Calculated properties

formula	space group	system	functional	remark	result
monoclinic (P21/c) ZrO2 with In on 12.5% of the cation sites and Ta on 12.5% of the cation sites	-	stress-free, one quasi-random Zr24In4Ta4O64 cell	r2SCAN+rVV10	-	direction-averaged clamped-strain static permittivity 20.2; minimum principal value of the static relative permittivity tensor at fixed strain 16.3; middle eigenvalue of the static dielectric tensor at fixed strain 21.6; largest principal low-frequency dielectric constant, clamped (fixed strain) 22.8
O_i in a-Ga₂O₃	-	charge 0, as a peroxide ion, with O bonded to Ga at 1.97 Å, Ga at 2.01 Å, and O bonded to Ga at 1.88 Å, Ga at 2.12 Å	r2SCAN	a learned potential made the glass	bond distance R_O–O 1.470 Å; harmonic frequency of the defect's highest localized mode with the host clamped 910 1/cm; Bader charge averaged over those O atoms -0.72 e
cyclo[C(C(CH)(CH₂))CH(O)CHC(C)CHCH]_ad → cyclo[C(C(C)(CH₂))CH(O)CHC(C)CHCH]_ad + H_ad on the (0001) surface of Ru	-	-	optB88-vdW//rev-vdW-DF2	the same calculation in rev-vdW-DF2 missed its lab check	reaction barrier measured from the adsorbed reactant 0.49 eV
monoclinic ZrO₂(-111) with a bridging hydroxyl coverage of 4.5 OH/nm²	-	reaction O-H* + O-Hf(NEtMe)3* → (O)2Hf(NEtMe)2* + HNEtMe (later ligand exchange; following O-H* + Hf(NEtMe)4 → O-Hf(NEtMe)3* + HNEtMe; the grafted Hf is bonded to two O of the surface), 1.33 nm² cell	transition-state theory on r2SCAN+rVV10	this method missed its lab check on barriers; the products lie above the transition state	decadic logarithm of the kinetic constant for passing over the barrier, k in s⁻¹, at 100 °C -0.6; decadic logarithm of the kinetic constant for passing over the barrier, k in s⁻¹, at 200 °C 2.3; decadic logarithm of the kinetic constant for passing over the barrier, k in s⁻¹, at 300 °C 4.2; decadic logarithm of the kinetic constant for passing over the barrier, k in s⁻¹, at 400 °C 5.6
gas-phase dissociation nPrNH2⁺ → nPr + NH2⁺	-	parent molecule: propylamine	ωB97M-V//ωB97X-D3(BJ)	not checked against measurements	dissociation energy at 0 K 6.08 eV
PtSi(011) surface step from Si₃H₈* + F* to SiH₃SiH₂SiH₂* + HF* (terminating layer Si, crystal axes b < a < c)	-	-	r2SCAN+rVV10//rev-vdW-DF2	not checked against measurements	surface reaction energy ΔE, each adsorbate in its own cell 0.91 eV
β-Si₃N₄(0001) surface with 6.0 NH₂ groups and 6.0 NH groups per nm²	-	etch step (*N)2(*NH)GeF + HF(g) → (*N)2GeF2···*NH2 (HF adding across the Ge-N back bond (to *NH); Ge in place of the reacting Si atom), 1.50 nm² cell	r2SCAN+rVV10	charges from the smooth valence density	combined Bader charge at the saddle point of the atoms originally in the gas phase -0.23 e; Σq_Bader (gas-derived atoms, products adsorbed) -0.23 e
reactant complex for gas-phase oxidative addition of SiH₂Cl₂ to Ru(CO)₄ to give Ru(SiH₂Cl)Cl(CO)₄	-	singlet	ωB97X-D3(BJ)	-	d(Si–Cl) for the bond broken by the reaction 2.07 Å; Mayer bond order of the Si–Cl bond broken in the reaction 1.04; Ru-Si internuclear distance for the bond formed in going from reactants to products 3.44 Å; bond order (Mayer) of the Ru–Si bond formed on going from reactants to products 0.04; Ru-Cl internuclear distance for the bond formed in going from reactants to products 2.62 Å; bond order (Mayer) of the Ru–Cl bond formed on going from reactants to products 0.33
Na–Xe pair (neutral atoms, isolated)	-	lowest electronic state found	scalar-relativistic r2SCAN	-	highest occupied molecular orbital (HOMO) energy at r = 1.2 Å -2.53 eV; highest occupied molecular orbital (HOMO) energy at r = 1.3 Å -2.57 eV; highest occupied molecular orbital (HOMO) energy at r = 1.4 Å -2.61 eV; highest occupied molecular orbital (HOMO) energy at r = 1.5 Å -2.63 eV; highest occupied molecular orbital (HOMO) energy at r = 1.6 Å -2.63 eV; highest occupied molecular orbital (HOMO) energy at r = 1.8 Å -2.59 eV
In-Ga-O in the amorphous phase (In:Ga at. ratio 1:5)	-	O atom (bonded to 1 In and 2 Ga at 1.85 to 2.11 Å) (the higher in coupling of 2 such), defect-free, quenched sample 2	r2SCAN with semicore states	such values missed their lab check; a learned potential made the glass	oxygen-17 quadrupolar coupling C_Q 5.18 MHz
Ge vacancy near the heterointerface of Si₀.₅Ge₀.₅ coherently grown on Si(001)	-	4.9 Å into the Si0.5Ge0.5 from interface 1, at a site bonded to 2 Ge + 2 Si	HSE06	one site in one model; this method missed its lab check	trap energy E_T − E_V for the 0/-1 transition, with respect to the Si₀.₅Ge₀.₅ valence band 0.38 eV; trap level (0/-1) below E_C of Si₀.₅Ge₀.₅ 0.35 eV; ε(0/-1) − E_VBM, Si 0.89 eV; trap level depth E_c − E_t for the 0/-1 transition, relative to E_c of silicon 0.23 eV; trap energy E_T − E_V for the -1/-2 transition, with respect to the Si₀.₅Ge₀.₅ valence band 0.53 eV; trap level (-1/-2) below E_C of Si₀.₅Ge₀.₅ 0.21 eV
non-crystalline InGaZnO₄ with 6.9 surface OH groups per square nanometer	-	reaction O-H* + Hf(NMe2)4 → O-Hf(NMe2)3* + HNMe2 (Hf(NMe2)4 = tetrakis(dimethylamido)hafnium) at a full inhibitor layer of (dimethylamino)trimethylsilane (bound by SiMe3(NMe2) + H* → SiC3H9* + C2H7N; 3.4 per nm²), less one molecule per cell,, 1.16 nm² cell	r2SCAN+rVV10	one patch of a glass that a learned potential made; the slab has a lower form	partial charge of the reacting O atom at the transition state from Bader analysis -1.30 e; partial charge of the reacting H atom at the transition state from Bader analysis 0.53 e; partial charge of the reacting Hf atom at the transition state from Bader analysis 2.49 e; partial charge of the reacting N atom at the transition state from Bader analysis -1.27 e
NbSi₂	P6₂22	unsupported (0001) film with a thickness of 0.88 nm, made, 4 atomic layers, 300 K, current along [11-20]	RPBE on rescaled r2SCAN geometries	not checked against measurements	Sharvin conductance per unit width 6.92 G₀/nm; Sharvin conductance per unit cross section G_Sh/A 0.606 ×10¹⁵ S/m²; ballistic conductance per unit area relative to bulk 1.71; bulk-normalized conductivity (CRTA, same τ as bulk) 1.49
NH₃ on the clean, siloxane-closed (0001) surface of α-quartz SiO₂	-	coverage 0.70 per nm², intact	CCSD(T)-corrected RPA+rSE//r2SCAN+rVV10	not checked against measurements	adsorption energy, negative when adsorption is favourable -0.16 eV
exchange reaction TaBr₅(g) + Al(CH₃)₂Cl(g) → TaBr₄Cl(g) + Al(CH₃)₂Br(g)	-	-	collision-limit rate theory on PW6B95-D3(BJ)//ωB97X-D3(BJ)	not checked against measurements; no saddle was found, and the real rate may be far lower	common logarithm of an upper bound on the second-order rate coefficient in cm³ molecule⁻¹ s⁻¹ at 100 °C in the infinite-pressure limit -9.8; common logarithm of an upper bound on the second-order rate coefficient in cm³ molecule⁻¹ s⁻¹ at 200 °C in the infinite-pressure limit -9.7; common logarithm of an upper bound on the second-order rate coefficient in cm³ molecule⁻¹ s⁻¹ at 300 °C in the infinite-pressure limit -9.7; common logarithm of an upper bound on the second-order rate coefficient in cm³ molecule⁻¹ s⁻¹ at 400 °C in the infinite-pressure limit -9.6
CCN adsorbed on Si-terminated tetragonal MoSi2(112)	-	-	rev-vdW-DF2	-	net Bader charge of the adsorbate -2.28 e; work function change upon adsorption at one adsorbate per 1.24 nm² 0.23 eV; upper end of the adsorbate's harmonic vibrational spectrum 1703 1/cm
SiCl₃CH₃ on Co/Si-terminated CoSi(100)	-	-	rev-vdW-DF2	an adsorbed state has a lower form, perhaps behind a barrier	minimum adsorbate–surface Cl–Co distance 2.40 Å; d(C–H) in the adsorbate 1.10 Å; d(C–Si) in the adsorbate 1.84 Å; max. Si-Cl bond length (adsorbate) 2.10 Å
gas-phase dissociation Rh(cod)⁺ → Rh⁺ + cod	-	cod: 1,5-cyclooctadiene	ωB97M-V//ωB97X-D3(BJ)	not checked against measurements; far from the other functionals; an atom's spin-orbit lowering may be too small	dissociation energy at 0 K 3.90 eV
aqueous conversion of [Ce(NO3)(H2O)8]²⁺ (capped square antiprismatic, doublet, ligand bound by 1 O) to [Ce(NO3)(H2O)7]²⁺ (capped square antiprismatic, doublet, ligand bound by 2 O)	-	balanced by liquid water; ligand, in any protonation state: nitrate	r2SCAN-D4/SMD//B3LYP-D4 with no outer waters	not checked against measurements; Ce's f orbital was held fixed, which can move it by several kJ/mol	ΔG⦵ at 25 °C -13.3 kJ mol⁻¹
Zn-Ti co-doped wurtzite AlN with 8.33% Zn and 8.33% Ti on the cation sites	-	(0001) film at +3% biaxial strain, one quasi-random Al40Zn4Ti4N48 cell, single domain	r2SCAN+rVV10	this method missed its lab check	out-of-plane d33,f of a substrate-clamped film 10.46 pm/V
the reaction Ti(N(CH3)2)3* → Ti(N(CH3)2)2* + N(CH3)2* on Si-terminated TiSi(210) (axes b < c < a)	-	-	optB88-vdW//rev-vdW-DF2	this method puts whole depositions too far uphill	surface reaction energy ΔE, each adsorbate in its own cell 0.51 eV
Si surface vacancy on MnP-structured PdSi(100) with Si termination	-	ideal cut	PBEsol	not checked against measurements; another, rearranged cut of this plane is lower; this ideal face wouldn't be stable in equilibrium	effective formation energy for the stoichiometric composition of the bulk at 300 °C, relative to that bulk 0.23 eV
Ge	Fd-3m	in tension along [210], other stresses relaxed	RPBE	-	true stress at 15% tensile strain 9.96 GPa; true stress at 17.5% tensile strain 10.7 GPa; true stress at 20% tensile strain 11.0 GPa; true stress at 22.5% tensile strain 11.0 GPa; true stress at 25% tensile strain 11.0 GPa; true stress at 26.2% tensile strain 10.9 GPa
gaseous InI	-	name: indium monoiodide	ωB97M-V//ωB97X-D3(BJ)	not checked against measurements	vertical ionization potential 8.69 eV; adiabatic EA 0.68 eV